DFT results

When Sr₃(BO₃)As (P6₃/mmc) (temperature: 900, bands: hse06, carriers: holes, doping: 19) is calculated with AMSET without the carriers' screening of phonons (r2SCAN's bands fitted to HSE06's, without spin-orbit coupling), the hole mobility at 900 K (AMSET) is 1 cm²/(V s), the AMSET hole mobility along the second-best axis at 900 K is 0.0 cm²/(V s), the relative contribution of polar optical phonons to hole scattering in the pure crystal at 900 K is 94 %, the hole POP scattering rate at 900 K (undoped crystal) is 1001.7 per ps, the AMSET-calculated mobility at 900 K for a hole concentration of 10¹⁹ cm⁻³ is 1 cm²/(V s) and the σ (p = 10¹⁹ cm⁻³, 900 K, AMSET) is 2 S/cm. When wurtzite CdS (P63mc) (temperature: 900, bands: hse06, carriers: holes, doping: 19) is calculated with AMSET without the carriers' screening of phonons (r2SCAN's bands fitted to HSE06's, with spin-orbit coupling), the hole mobility at 900 K (AMSET) is 4 cm²/(V s), the AMSET hole mobility along the second-best axis at 900 K is 4 cm²/(V s), the relative contribution of polar optical phonons to hole scattering in the pure crystal at 900 K is 94 %, the hole POP scattering rate at 900 K (undoped crystal) is 371.5 per ps, the AMSET-calculated mobility at 900 K for a hole concentration of 10¹⁹ cm⁻³ is 3 cm²/(V s) and the σ (p = 10¹⁹ cm⁻³, 900 K, AMSET) is 6 S/cm. When TlIn₅S₇ (thallium indium sulfide) (P2₁/m) (temperature: 900, bands: hse06, carriers: holes, doping: 19) is calculated with AMSET without the carriers' screening of phonons (r2SCAN's bands fitted to HSE06's, with spin-orbit coupling), the hole mobility at 900 K (AMSET) is 5 cm²/(V s), the AMSET hole mobility along the second-best axis at 900 K is 6 cm²/(V s), the relative contribution of polar optical phonons to hole scattering in the pure crystal at 900 K is 96 %, the hole POP scattering rate at 900 K (undoped crystal) is 449.7 per ps, the AMSET-calculated mobility at 900 K for a hole concentration of 10¹⁹ cm⁻³ is 5 cm²/(V s) and the σ (p = 10¹⁹ cm⁻³, 900 K, AMSET) is 8 S/cm. When chalcopyrite ZnSiP2 (I-42d) is calculated with AMSET without the carriers' screening of phonons (r2SCAN's bands fitted to HSE06's, with spin-orbit coupling), the hole mobility at 900 K (AMSET) is 41 cm²/(V s), the maximum p-type power factor at 900 K from AMSET is 57.5 μW/(cm K²), the thermoelectric power from AMSET for 10¹⁹ holes/cm³ at 900 K is 498 μV K⁻¹, the peak p-type ZT at 900 K with an assumed lattice thermal conductivity is 1.92, the AMSET hole mobility along the second-best axis at 900 K is 40 cm²/(V s) and the hole POP scattering rate at 900 K (undoped crystal) is 62.7 per ps. When natisite-type Na₂TiGeO₅ is calculated with AMSET without the carriers' screening of phonons (r2SCAN's bands fitted to HSE06's, with spin-orbit coupling), the hole mobility at 900 K (AMSET) is 0.0 cm²/(V s), the maximum p-type power factor at 900 K from AMSET is 1.2 μW/(cm K²), the thermoelectric power from AMSET for 10¹⁹ holes/cm³ at 900 K is 557 μV K⁻¹, the peak p-type ZT at 900 K with an assumed lattice thermal conductivity is 0.10, the AMSET hole mobility along the second-best axis at 900 K is 0.0 cm²/(V s) and the hole POP scattering rate at 900 K (undoped crystal) is 1628.9 per ps. When Na2MgGeO4 (Pc) is calculated with AMSET without the carriers' screening of phonons (r2SCAN's bands fitted to HSE06's, with spin-orbit coupling), the hole mobility at 900 K (AMSET) is 0.0 cm²/(V s), the maximum p-type power factor at 900 K from AMSET is 0.5 μW/(cm K²), the thermoelectric power from AMSET for 10¹⁹ holes/cm³ at 900 K is 680 μV K⁻¹, the peak p-type ZT at 900 K with an assumed lattice thermal conductivity is 0.05, the AMSET hole mobility along the second-best axis at 900 K is 0.0 cm²/(V s) and the hole POP scattering rate at 900 K (undoped crystal) is 1601.9 per ps. We ran AMSET without the carriers' screening of phonons (r2SCAN's bands fitted to HSE06's, with spin-orbit coupling) on wurtzite-stannite Cu₂MgSiS₄ and found that its hole mobility at 900 K (AMSET) is 4 cm²/(V s), its maximum p-type power factor at 900 K from AMSET is 8.8 μW/(cm K²), its thermoelectric power from AMSET for 10¹⁹ holes/cm³ at 900 K is 525 μV K⁻¹, its peak p-type ZT at 900 K with an assumed lattice thermal conductivity is 0.56, its AMSET hole mobility along the second-best axis at 900 K is 3 cm²/(V s) and its hole POP scattering rate at 900 K (undoped crystal) is 261.0 per ps. When In₄(P₂S₆)₃ (P2₁/c) is calculated with AMSET without the carriers' screening of phonons (r2SCAN's bands fitted to HSE06's, with spin-orbit coupling), the hole mobility at 900 K (AMSET) is 1 cm²/(V s), the maximum p-type power factor at 900 K from AMSET is 1.7 μW/(cm K²), the thermoelectric power from AMSET for 10¹⁹ holes/cm³ at 900 K is 490 μV K⁻¹, the peak p-type ZT at 900 K with an assumed lattice thermal conductivity is 0.15, the AMSET hole mobility along the second-best axis at 900 K is 1 cm²/(V s) and the hole POP scattering rate at 900 K (undoped crystal) is 604.1 per ps. We ran AMSET without the carriers' screening of phonons (r2SCAN's bands fitted to HSE06's, with spin-orbit coupling) on Ba3SbBO3 (P63/mmc) and found that its hole mobility at 900 K (AMSET) is 1 cm²/(V s), its maximum p-type power factor at 900 K from AMSET is 3.0 μW/(cm K²), its thermoelectric power from AMSET for 10¹⁹ holes/cm³ at 900 K is 522 μV K⁻¹, its peak p-type ZT at 900 K with an assumed lattice thermal conductivity is 0.25, its AMSET hole mobility along the second-best axis at 900 K is 0.0 cm²/(V s) and its hole POP scattering rate at 900 K (undoped crystal) is 900.4 per ps. We ran AMSET without the carriers' screening of phonons (r2SCAN's bands fitted to HSE06's, with spin-orbit coupling) on CdCN₂ (R3̄m) and found that its hole mobility at 900 K (AMSET) is 2 cm²/(V s), its maximum p-type power factor at 900 K from AMSET is 15.5 μW/(cm K²), its thermoelectric power from AMSET for 10¹⁹ holes/cm³ at 900 K is 617 μV K⁻¹, its peak p-type ZT at 900 K with an assumed lattice thermal conductivity is 0.96, its AMSET hole mobility along the second-best axis at 900 K is 2 cm²/(V s) and its hole POP scattering rate at 900 K (undoped crystal) is 918.2 per ps. We ran AMSET without the carriers' screening of phonons (r2SCAN's bands fitted to HSE06's, with spin-orbit coupling) on ordered MgSn₀.₅Si₀.₅P₂ (I4̄) and found that its hole mobility at 900 K (AMSET) is 9 cm²/(V s), its maximum p-type power factor at 900 K from AMSET is 24.5 μW/(cm K²), its thermoelectric power from AMSET for 10¹⁹ holes/cm³ at 900 K is 556 μV K⁻¹, its peak p-type ZT at 900 K with an assumed lattice thermal conductivity is 1.26, its AMSET hole mobility along the second-best axis at 900 K is 8 cm²/(V s) and its hole POP scattering rate at 900 K (undoped crystal) is 157.9 per ps. When Al₂CS (P3̄m1) (temperature: 900, bands: hse06, carriers: holes, doping: 19) is calculated with AMSET without the carriers' screening of phonons (r2SCAN's bands fitted to HSE06's, with spin-orbit coupling), the hole mobility at 900 K (AMSET) is 3 cm²/(V s), the AMSET hole mobility along the second-best axis at 900 K is 4 cm²/(V s), the relative contribution of polar optical phonons to hole scattering in the pure crystal at 900 K is 82 %, the hole POP scattering rate at 900 K (undoped crystal) is 287.5 per ps, the AMSET-calculated mobility at 900 K for a hole concentration of 10¹⁹ cm⁻³ is 2 cm²/(V s) and the σ (p = 10¹⁹ cm⁻³, 900 K, AMSET) is 3 S/cm.